{"formula": "orthorhombic AlCd2", "sg": "Immm, No. 71", "xc": "DFT (r2SCAN)", "crystallographic density Dx [g/cm3]": 6.827, "mean nearest-neighbour distance [Å]": 2.916, "a [Å]": 2.916, "b-axis lattice constant [Å]": 4.330, "lattice parameter c [Å]": 9.703, "average first-shell bond length around the Cd site [Å]": 3.124}
{"formula": "orthorhombic Ag2Sr2SeTeF2", "sg": "Cmm2, No. 35", "xc": "DFT (PBEsol)", "remark": "doubtful", "ε(0)": 15}
{"formula": "orthorhombic SnO (stannous oxide)", "sg": "Pmn21, No. 31", "case": "+4.5% shear strain between [100] and [001]", "xc": "r²SCAN+D3(BJ)", "mean nearest-neighbour distance [Å]": 2.122, "shortest bond length from O to its first coordination sphere [Å]": 2.122, "distance from O to its farthest first-shell neighbor [Å]": 2.139}
{"formula": "rhombohedral ordered KPbAs0.5P0.5", "sg": "R3m, No. 160", "xc": "r²SCAN+rVV10", "theoretical lowest direct band-gap energy E_dir [eV]": 0.768}
{"formula": "PbCdSe2", "sg": "P3m1", "xc": "DFT (PBEsol)", "electron band mass [m₀]": 0.21}
{"formula": "monoclinic C20H28Cl2O4", "sg": "P21/c, No. 14", "xc": "r²SCAN+D3(BJ)", "bulk modulus K [GPa]": 11}
{"formula": "rhombohedral HgSiCl6", "sg": "R-3, No. 148", "xc": "evGW0@r²SCAN", "theoretical lowest direct band-gap energy E_dir [eV]": 3.812}
{"formula": "tetragonal NiCo8", "sg": "I4/mmm, No. 139", "xc": "MACE-MPA-0 (machine-learned potential)", "average volume per atom [A^3/atom]": 11}